First-principles data

Within DFT (r2SCAN), V2Bi4O11 (Cm, no. 8) is found to have a volume per atom of 14.2 Å^3/atom.

A (111) slab of phosphorus heptabromide (Pnma, no. 62) (outermost layer Br, subsurface Br and 2 Br, from the bulk band edges) was studied in hybrid DFT (HSE06), where its E_vac − E_VBM equals 6.77 eV.

Within hybrid DFT (HSE06), a (101) slab of Al2TeSe4 (I4/m, no. 87) (outermost layer Se, subsurface Al, Se and Te, from the bulk band edges) is found to have an E_vac − E_VBM of 6.20 eV.

The N_O-Ga_Si associate in quartz (silica) (P3_221, no. 154) was studied in DFT (r2SCAN) (remark: the host may rearrange around Ga_Si–N_O(+3); Ga_Si–N_O(+3) may not be converged), where its metastable ε(3+/2+) − Ev equals 0.12 eV.

Within DFT (r2SCAN), the (101) surface of Ca3InP3 (Pnma) (ending in Ca over Ca, P and P) is found to have an E_surf of 0.86 J m⁻².

The F_i-Zr_In associate in cubic indium oxide was studied in hybrid DFT (HSE06) (remark: F_i can rearrange into a lower defect), where its complex binding energy ((Zr_In–F_i)[1+] formed from Zr_In[1+] + F_i[0], energy cost of separating the pair) equals 0.48 eV and its complex binding energy ((Zr_In–F_i)[0] formed from Zr_In[1+] + F_i[1-], energy cost of separating the pair) equals 0.78 eV.

Within DFT (r2SCAN), a (001) slab of Egyptian blue (CaCuSi4O10) (outermost layer a half layer of Ca, subsurface CuO4) is found to have a tensile surface stress τ averaged over in-plane directions of -1.6 N/m.

A (20-1) slab of matsubaraite (Ti5Sr4Si4O22) (C2/m, no. 12) (outermost layer a half layer of Ti, subsurface 2 O, from the bulk band edges) was studied in hybrid DFT (HSE06), where its E_vac − E_VBM equals 7.83 eV.

A dilute Pt impurity in ε-diiron nitride was studied in DFT (r2SCAN) (remark: it replaces Fe), where its enthalpy of solution at saturation equals 2.06 eV and its volume change of the host lattice equals 7.9 Å³ per solute atom.

The (100) surface of SrBr2·H2O (Pnma) (ending in Br over BrH, from the bulk band edges) was studied in DFT (r2SCAN), where its E_vac − E_VBM equals 7.14 eV.

The (Ge_Zn + Zn_Ge) defect complex in chalcopyrite-type zinc germanium phosphide (charge: 0) was studied in DFT (r2SCAN), where its site-exchange energy for two neighboring atoms equals 1.06 eV.

NaCrP2Se6 (C2) was studied in r2SCAN+rVV10, where its shortest P–P distance equals 2.20 Å, its dNN(P–Se) equals 2.21 Å, its dNN(Cr–Se) equals 2.56 Å and its dNN(Na–Se) equals 2.91 Å.

Pr on Lu's site in M'-LuTaO4 (P2/c) (in the growth that favours it most) was studied in r2SCAN with HSE06 band edges, where its defect formation energy of the 0 charge state for EF at the valence band edge equals 0.27 eV.

Within hybrid DFT (HSE06), a (001) slab of AlGaInSb3 (Imm2, no. 44) (outermost layer Sb, subsurface Ga, Sb and Al, from the bulk band edges) is found to have an E_vac − E_CBM of 4.47 eV.

Within DFT (r2SCAN), a (110) slab of SnTi3 (Cmcm, no. 63) (outermost layer TiSn, subsurface Ti) is found to have an E_surf of 1.50 J m⁻².

Within r2SCAN with HSE06 band edges, Mg_Cu in stannite copper zinc silicon sulfide (I-42m, no. 121) (in the growth that favours it most) (remark: further charges may be stable) is found to have a formation energy with the Fermi level at midgap of 1.16 eV.

Within DFT (r2SCAN), a (20-1) slab of triiron tetraselenide (C2/m, no. 12) (outermost layer Se, subsurface Se and Fe) is found to have a local magnetic moment of the topmost Fe atoms of 3.10 μ_B.

A (33-1) slab of Be2ZnSe3 (Cc, no. 9) (outermost layer ZnBe2Se2, subsurface Se, from the bulk band edges) was studied in hybrid DFT (HSE06), where its E_vac − E_VBM equals 6.38 eV.

Within r2SCAN with HSE06 band edges, Li_Ca in ordered Ba1.5Ca0.5Si (Ibam, no. 72) (in the growth that favours it most) is found to have a defect formation energy of the 0 charge state for EF at the valence band edge of 0.58 eV and a defect formation energy of the -1 charge state for EF at the valence band edge of 0.59 eV.

Within r2SCAN with HSE06 band edges, Mg on In's site in ScIn(BO3)2 (R-3) (in the growth that favours it most) (remark: further charges may be stable) is found to have a defect formation energy of the 0 charge state for EF at the valence band edge of 1.60 eV and a defect formation energy of the -1 charge state for EF at the valence band edge of 2.79 eV.

La_i in AlLa3O6 (Cmc2_1, no. 36) was studied in DD-RSH-CAM, where its ε(3+/2+) − Ev equals 5.23 eV, its Ec − ε(3+/2+) equals 1.93 eV, its ε(2+/1+) − Ev equals 5.70 eV, its Ec − ε(2+/1+) equals 1.45 eV, its ε(1+/0) − Ev equals 5.94 eV and its Ec − ε(1+/0) equals 1.22 eV.

MgAl10O16 (R3m) was studied in DFT (r2SCAN), where its ΔHf equals -3.27 eV atom⁻¹.

As_i in CuPt-ordered GaAs0.5P0.5 was studied in hybrid DFT (HSE06), where its ε(1+/0) − Ev equals 0.97 eV, its Ec − ε(1+/0) equals 0.88 eV, its ε(0/1-) − Ev equals 1.08 eV and its Ec − ε(0/1-) equals 0.78 eV.

Within hybrid DFT (HSE06), a (001) slab of scandium(III) sulfide (Fddd, no. 70) (outermost layer ScS2, subsurface Sc2S2, from the bulk band edges) is found to have an E_vac − E_CBM of 3.87 eV.

F_O in ZnYAsO (P4/nmm, no. 129) (in the growth that favours it most) was studied in r2SCAN with HSE06 band edges (remark: further charges may be stable), where its formation energy with the Fermi level at midgap equals 0.57 eV.

Within r2SCAN+rVV10 with HSE06 band edges, ordered Mg0.5Hg0.5Te (I-42d, no. 122) is found to have a p-type doping limit above the VBM of 0.14 eV and a depth of the n-type pinning level below EC of 0.15 eV.

V_Sb in BiAl2Sb (I-42d, no. 122) (in the growth that favours it most) was studied in r2SCAN+rVV10 with HSE06 band edges, where its formation energy with the Fermi level at midgap equals 2.83 eV.

A (100) slab of SnVNi2 (C2/m, no. 12) (outermost layer a half layer of Sn, subsurface Ni) was studied in DFT (r2SCAN), where its work function equals 4.81 eV.

Within hybrid DFT (HSE06), a (10-10) slab of strontium oxychloride (P6_3mc, no. 186) (outermost layer Cl, subsurface 2 Cl, from the bulk band edges) is found to have an E_vac − E_VBM of 7.41 eV.

Within r2SCAN with HSE06 band edges, N_Si in Ca3SiO (Pnma, no. 62) (in the growth that favours it most) is found to have a formation energy with the Fermi level at midgap of 2.40 eV.

Within DFT (r2SCAN), Br hopping between interstitial positions in β-gallium oxide (charge state +1) (remark: this method missed its lab check) is found to have an activation energy for migration along [0 1 0] of 0.15 eV.

Within r2SCAN+U, a (010) slab of thortveitite-type manganese pyrophosphate (C2/m, no. 12) (outermost layer Mn, subsurface 2 O) is found to have an out-of-plane displacement of outer manganese atoms (positive away from the slab centre) of -0.27 Å.